crystal	space group	case	theory	remark	result
Co	Fm-3m	in tension along [100], other stresses relaxed	GGA-PBEsol	past the first instability in PBEsol	dilatation at 30% applied strain in tension 15.5 %; dilatation at 32.5% applied strain in tension 16.8 %; dilatation at 35% applied strain in tension 18.3 %; dilatation at 37.5% applied strain in tension 20.0 %; dilatation at 40% applied strain in tension 21.8 %; dilatation at 42.5% applied strain in tension 23.4 %
hydroxylated alpha-phase Al₂O₃ (0001) with 15.3 × 10¹⁴ bridging OH groups per cm²	-	surface O atom (bonded to 2 Al, and to Al of the adsorbate; accepting an H bond from O; 0.1 Å above the adsorbate-free surface's top heavy atom) beside the adsorbed product of the step O-AlEt2* + H2O2 → O-AlEt(OEt)* + H2O (earlier: AlEt3 monomer binds at O-H and loses Et as C2H6), adsorption density 0.73 nm⁻²	r2SCAN+rVV10	the product may have lower forms	min. O-Al bond distance 1.80 Å; distance from O to its farthest bonded Al neighbor 1.92 Å; substrate–adsorbate bond distance d(O–Al) 1.77 Å; H···A distance as acceptor A in O–H···A 2.23 Å
c-BN	-	Ti incorporated on the B sublattice (TiB), charge -1, spin 1, about Td symmetry, nucleus: Ti with 4 N at 1.89 Å, part of the defect and with the most spin	r2SCAN on HSE06 geometries	not checked against measurements	quadrupole coupling constant eQV_zz/h for titanium-47 0.00 MHz
Al₂O₃/As-terminated In₀.₅Ga₀.₅As(001)	-	As atom (bonded to 2 Ga at 2.52 Å and 2 In at 2.58 to 2.66 Å; 3.0 Å from the defect's centre; 6.8 Å into the In0.5Ga0.5As from the interface) at interstitial H (charge +1; 9.0 Å into the In0.5Ga0.5As from the interface) in a stack	r2SCAN ΔSCF on HSE06 geometries	atoms' shifts narrowly missed their lab check; one small model of the interface; the alloy is an ordered stand-in	As 3d XPS chemical shift relative to the average binding energy inside defect-free In₀.₅Ga₀.₅As 0.34 eV